Calculated properties

## LiCrSe$_2$ (Pnnm)
r²SCAN results
remark: the magnetic order is undecided
maximum on-site magnetic moment: 2.94 Bohr magnetons
saturation magnetization: 0.49 T
abs(P(E$_F$)): 97 %
energy change from FM to the most stable non-FM ordering: 0.0 meV per magnetic atom

## Ni$_6$MnO$_7$ (R$\bar{3}$m)
r²SCAN+U results
maximum on-site magnetic moment: 4.18 Bohr magnetons
saturation magnetization: 0.00 T
energy change from FM to the most stable non-FM ordering: -106 meV per magnetic atom

## Gd$_2$SnGe$_2$ (P4/mbm)
r²SCAN results
maximum on-site magnetic moment: 7.15 Bohr magnetons
saturation magnetization: 0.00 T
abs(P(E$_F$)): 0.0 %
energy change from FM to the most stable non-FM ordering: -35.5 meV per magnetic atom

## Cu$_2$Mn$_3$O$_8$ (C2/m)
r²SCAN results
remark: the magnetic order is undecided
maximum on-site magnetic moment: 2.53 Bohr magnetons
saturation magnetization: 0.24 T
abs(P(E$_F$)): 100 %
energy change from FM to the most stable non-FM ordering: -3 meV per magnetic atom